First-principles data

compound & case & functional & remark & result \\
\hline
CH3CH(CH3)OH(ads) → CH3CH(CH2)OH(ads) + H(ads) on chd-precovered (1.9 nm⁻²) Ru(0001) & 1.59 nm² cell, chd: 1,3-cyclohexadiene & rev-vdW-DF2 & this method missed its lab check on clean surfaces' barriers; any barrier to entering the layer is left out & apparent activation barrier, referenced to the gas-phase reactant 0.01 eV \\
bare a-InGaZnO4 & band of the symmetric Zn-O stretch of O bonded to Al and two Zn (one mode per cell) at the reacting site after the step AlMe2* → AlMe* + Me* (earlier: AlMe3 monomer dissociates at its bond to Me), 1.2 nm² cell & DFT-PBEsol & such values missed their lab check in r2SCAN+rVV10; one small patch, and a learned potential made the glass; the product may have lower forms; less sure, as it couples to atoms that were held & harmonic frequency 373 cm⁻¹ \\
bare rutile TiO2(110) & ordered monolayer of the phosphonic acid C11H25O4P (R-PO(OH)2 → RPO3H* + H*, R = 11-hydroxyundecyl, H* on a surface anion) & optB88-vdW on rev-vdW-DF2 geometries & not checked against measurements; sensitive to the slab's thickness; a small difference, which magnifies errors; at one density or more, not every molecule is bonded to the surface; at one density or more, protons moved, so the layer isn't quite the equation's product & incremental reaction energy per added molecule (3.49 → 5.23 nm⁻², negative if exothermic) -2.4 eV \\
reaction of GeH4 with CH3SH to form GeH3SCH3 and H2 in the gas phase & - & transition-state theory with Eckart tunneling on r2SCAN-D4//ωB97X-D3(BJ) & the same calculation in ωB97M-V missed its lab check on rates & log10 of the bimolecular rate constant in cm³/(molecule·s) at 100 °C (high-pressure limit) -38.4; log10 of the bimolecular rate constant in cm³/(molecule·s) at 200 °C (high-pressure limit) -33.3; log10 of the bimolecular rate constant in cm³/(molecule·s) at 300 °C (high-pressure limit) -29.7; log10 of the bimolecular rate constant in cm³/(molecule·s) at 400 °C (high-pressure limit) -27.1 \\
clean (10-10) surface of GaN & surface Ga atom (bonded to 3 N, and to C of the adsorbate; level with the adsorbate-free surface's top heavy atom; one of 2 alike) beside intact adsorbed MgCp2, coverage 1.01 per nm² & r2SCAN+rVV10 & partly dissociated, with a bond stretched by over 18% & min. Ga-N bond distance 1.85 Å; Ga-N bond length (max) 1.95 Å; r(Ga_surf–C_ads) 2.27 Å \\
reaction Rh(hfac)(CO)2* → Rh(hfac)(CO)* + CO* on Rh(100) & hfac: hexafluoroacetylacetonate & optB88-vdW//rev-vdW-DF2 & this method puts whole depositions too far uphill & energy change of the surface reaction, each species adsorbed on its own -0.08 eV \\
amorphous In-Ga-Zn-O (In:Ga:Zn = 1:2:1) & O atom (of a hydroxyl; neighbours Ga at 1.90 Å (which has 4 O), In at 2.27 Å (6 O), In at 2.60 Å (6 O); H at 0.973 Å; 0.97 Å from the defect) at interstitial H (charge -1; as a hydroxyl; nearest metals Ga at 2.5 Å, In at 2.7 Å, In at 3.0 Å, Ga at 3.1 Å and Zn at 3.1 Å) & HSE06 on r2SCAN geometries & such values missed their lab check; a learned potential made the glass; it may ionize in a larger cell; metals trap two of the electrons, and in HSE06 such forms are almost never as stable as charge +1 & C_Q(¹⁷O) -6.38 MHz; quadrupolar asymmetry 0.76 \\
rutile TiO2 with 1 S for O in 16 formula units & stress-free, space group Fmm2 & r2SCAN+rVV10 & not checked against measurements; the rutile cell can't hold a distortion that may lower it & mean distance between titanium and its coordinating neighbours 1.952 Å; shortest nearest-neighbour bond length at Ti sites 1.830 Å; effective coordination number of Ti 5.6; maximum displacement of titanium atoms from their ideal sites 0.35 Å; maximum displacement of oxygen atoms from their ideal sites 0.15 Å; maximum displacement of sulfur atoms from their ideal sites 0.07 Å \\
β-Si3N4(0001) terminated with 6.0 NH2 and 6.0 NH groups per nm² & reaction N-H* + N-Si(SiCl3)Cl2* → (N)2Si(SiCl3)Cl* + HCl (later ligand exchange; following N-H* + Si2Cl6 → N-Si(SiCl3)Cl2* + HCl; the grafted Si is bonded to one NH of the surface; SiCl3 = trichlorosilyl), 1.50 nm² cell & rev-vdW-DF2//r2SCAN+rVV10 & r2SCAN+rVV10 missed its lab check on barriers; may be largely strain; other bonds change too; the path ends above the lowest product, and the step's own rise may be far lower; the saddle may be that of another motion & overall reaction barrier, maximum energy rise from any state to a subsequent state, including product desorption 1.76 eV \\
interstitial H near the interface of amorphous SiO2 on monolayer MoS2 & 5.1 Å into the amorphous SiO2 from interface 2, bonded to 1 O at charge +1, bonded to 1 Si at charge -1 & TASK & one site in one model; shallow levels aren't counted; its depth differs with its charge & stable charge q (EF at the ML MoS2 VBM) 1 e; stable charge state with the Fermi level at the conduction band minimum of monolayer MoS2 -1 e \\
Si0.5Ge0.5(100)-(2×1):H (one H per dimer atom) & etch step (*GeH)(*Si)2SiH + F2(g) → (*Si)2SiHF + *GeHF (F2 breaking the Si-Ge dimer bond), at the Si that starts bonded to H at 1.49, Si at 2.35, Si at 2.36 and Ge at 2.46 Å, whose 2.46 Å bond breaks, 1.22 nm² cell & r2SCAN+rVV10 & one random arrangement of the alloy & ZPE(product) − ZPE(separated reactants) 0.08 eV \\
hexafluorobutadiene adsorbed on chlorinated monoclinic HfO2(-111), with 2.3 terminal Cl and 6.9 bridging Cl per nm² & coverage 0.76 per nm², intact & r2SCAN+rVV10 & - & distortion energy of the surface on adsorption 0.00 eV; adsorbate contribution to the deformation energy 0.00 eV; interaction energy of the deformed adsorbate and surface -0.47 eV; nonlocal dispersion contribution to the adsorption energy -0.32 eV \\
HfO2/SiO2 on Si(001) & Si atom (bonded to 4 O at 1.58 to 1.85 Å; 3.1 Å from the defect's centre; 2.2 Å into the amorphous SiO2 from the Si/SiO2 interface at the channel's lower face) at an O vacancy (charge +2; 2.6 Å into the amorphous SiO2 from the SiO2/HfO2 interface nearest the channel's lower face) in a stack & HSE06 ΔSCF & atoms' shifts narrowly missed their lab check; one small model of the interface; includes a wider rearrangement of the stack; atoms move off their sites; the frozen core made Si's shifts 12% too large in test molecules; not converged with the cell's size & Si 2p core-level shift (CLS) referenced to the same atom in the defect-free cell 1.81 eV \\
t-phase HfO2 (P42/nmc) with 6.25% In (cation-site basis) and 1.56% compensating O vacancies (O-site basis) & clamped to the polar phase's (111) plane at +2% biaxial strain, in its own lowest orientation, one quasi-random Hf30In2O63 cell & r2SCAN+rVV10 & this method missed its lab check; the tetragonal cell is distorted, and is tetragonal only on average & relative energy with respect to the ferroelectric Pca2_1 film 31.3 meV per formula unit \\
hydrogenated amorphous carbon (a-C:H) with 36% H (modelled as C96H54) & reaction C=C + HCl → C(Cl)-CH of one molecule with one C=C bond, at one 1.36 Å bond picked as typical, with the attacked C bonded to 3 C, and the double bond's other C to 3 C at angles of 117° and 117° to the bond & r2SCAN+rVV10 & this method missed its lab check on reaction energies; the glass is a bond-switching model & reaction free energy ΔG (T = 25 °C, p = 1 bar for each gas) 1.91 eV; reaction free energy ΔG (T = 400 °C, p = 1 bar for each gas) 2.57 eV; reaction free energy ΔG (T = 900 °C, p = 1 bar for each gas) 3.43 eV \\
reaction Ni(dmap)2* → Ni(CH3N(CH3)CHCH(CH3)O)(dmap)* + H* on Ni/Si-terminated NiSi(111) precovered with 3.9 I per nm² & 1.54 nm² cell, dmap: 1-dimethylamino-2-propoxide & harmonic transition-state theory on RPBE//rev-vdW-DF2 & the barrier may be far too high, as the path may not begin at the reactant's lowest pose; the layer rearranges into a higher form than its reference, and a lower one may exist; any barrier to entering the layer is left out; may be too fast, as any rise to the separated fragments isn't counted & log10(sr) at 300 °C, with sr the reactive sticking coefficient without blocking by the layer -21.8 \\
the reaction Cu(P(CH3)3)(Cp)* → Cu(P(CH3)3)* + (Cp)* on Al-terminated θ-CuAl2(001) precovered with 6.6 CH3 per nm² & 1.83 nm² cell & optB88-vdW//rev-vdW-DF2 & the same calculation in rev-vdW-DF2 missed its lab check on clean surfaces' barriers; the saddle has no imaginary mode on a rigid slab; the surface itself rearranges; the layer rearranges into a higher form than its reference, and a lower one may exist & apparent activation barrier, referenced to the gas-phase reactant -0.26 eV \\
amorphous In-Zn-O with In:Zn = 1:5 & O atom (bonded to 1 In and 3 Zn at 1.89 to 2.23 Å), defect-free, quenched sample 6 & r2SCAN with semicore states & such values missed their lab check; a learned potential made the glass & C_Q(¹⁷O) 5.00 MHz \\
hexagonal La2O3 & defect pair of Zr incorporated on the La sublattice and N incorporated on the O sublattice, charge +3, spin 1/2, on the O site with 4 La at a mean 2.39 Å, about C1 symmetry, nucleus: O with 1 N at 1.36 Å and 5 La at 2.61 to 2.94 Å, 1.36 Å from the atom with the most spin & hybrid DFT (HSE06) & - & a_iso(¹⁷O) -23.5 MHz; ¹⁷O anisotropic HFCC A_aniso (A∥ = A_iso + 2A_aniso) -39.5 MHz; CQ(¹⁷O) -10.3 MHz; η_EFG 0.66; ∫(ρ↑ − ρ↓) dV over the atom's Voronoi cell 0.227 electrons; site-projected net spin of s character (PAW sphere) 0.004 electrons \\
SiBr3N(CH3)2(ads) → N(CH3)2(ads) + SiBr3(ads) on HfSi(210) (Si termination, cell axes b < c < a) & - & r2SCAN+rVV10//rev-vdW-DF2 & not checked against measurements & energy change of the surface reaction, each species adsorbed on its own -1.30 eV \\
monoclinic ZrO2 & defect pair of Ti incorporated on the Zr sublattice and Ga incorporated on the Zr sublattice, charge 0, spin 1/2, about C1 symmetry, nucleus: O with 1 Ga at 1.92 Å, 1 Ti at 2.02 Å and 1 Zr at 2.13 Å, 2.49 Å from the atom with the most spin & r2SCAN on HSE06 geometries & a lower, rearranged state exists; in a test radical the isotropic part was over 25% off the all-electron value & a_iso(¹⁷O) -16.7 MHz; ¹⁷O anisotropic HFCC A_aniso (A∥ = A_iso + 2A_aniso) -11.2 MHz \\
oxygen interstitial near the interface between orthorhombic Hf0.5Zr0.5O2(100) and amorphous Al2O3 & 4.4 Å into the amorphous Al2O3 from interface 1, bonded to 3 Al at charge 0, bonded to 3 Al at charge -2, Fermi level at the VBM of orthorhombic Hf0.5Zr0.5O2, against O2 molecules & DFT (r2SCAN) & one site in one model; the defect moves or rebonds away from this site; not checked against measurements & formation energy of the 0 charge state 0.60 eV \\
interstitial H at the interface between SiO2 and Si0.5Ge0.5(001) strained to the Si lattice & 1.1 Å into the amorphous SiO2 from interface 2, bonded to 2 Si at charge +1, bonded to 1 Si at charge -1 & DFT (r2SCAN) & one site in one model; its rebonding leaves an atom further out short of a bond; its depth differs with its charge; the same calculation in HSE06 missed its lab check & effective correlation energy U_eff at charge state 0 0.27 eV \\
Al(CH3CH(CH2)CH3)2(iPr-amd) adsorbed on Al-terminated NiAl(100) & iPr-amd: N,N'-diisopropylacetamidinate & rev-vdW-DF2 & - & ΔZPE_ads -0.01 eV; sum of net atomic Bader charges over the adsorbate -2.34 e; work function change upon adsorption at one adsorbate per 1.49 nm² -0.78 eV; maximum harmonic vibrational wavenumber of the adsorbate 3058 cm⁻¹ \\